1. tetragonal Rb2MoOBr5 [I4mm]: DFT (r2SCAN) (remark: doubtful) electron effective mass m* 1.66 m_e
2. tetragonal Rb2CdF4 [I4/mmm]: MACE-MPA-0 (machine-learned potential) lowest optical phonon frequency at Γ (imaginary shown as negative) 51.36 cm-1
3. orthorhombic Pt2PdAl [Fmmm]: DFT (r2SCAN) enthalpy of formation -0.71 eV/atom
4. cubic CsRbHgTe [F-43m]: DFT (PBEsol) m_h* (harmonic average over directions) 0.864 m_e, VRH shear modulus G 7.41 GPa, E_Hill 19.00 GPa, elastic tensor component C11 20.29 GPa, elastic tensor component C12 11.69 GPa
5. LaYPd2O5 [Pm]: r²SCAN+D3(BJ)-ATM enthalpy of formation -2.43 eV/atom
6. monoclinic Na2CaHfTe4 [P2/m], ε_biax = -1.6% in the (001) plane: hybrid DFT (HSE06) (remark: without LO-TO splitting) highest optical phonon frequency at Γ 216 cm-1
7. monoclinic Zn3PI3 [Pm]: DFT-LDA calculated lowest direct bandgap 1.779 eV
8. orthorhombic ordered BaSe0.25S0.5Te0.25 [Pmmm], +1.5% uniaxial deformation along [001]: hybrid DFT (HSE06) calculated lowest direct bandgap 2.636 eV
9. tetragonal CaPd2PAs [I4mm]: DFT (r2SCAN) lattice constant a 4.212 Å, c 10.01 Å, crystallographic density D_x 6.711 g/cm3, mean NN distance 2.533 Å
10. hexagonal NbNi2 [P6/mmm]: DFT (r2SCAN) enthalpy of formation -0.12 eV/atom
11. InGaAl2N4 [C2/m]: DFT (r2SCAN) calculated lowest direct bandgap 2.826 eV
12. monoclinic Sc2Al2GeO8 [C2/m]: MACE-MPA-0+D3(BJ) (machine-learned potential) volume per atom 10.5 Å³/atom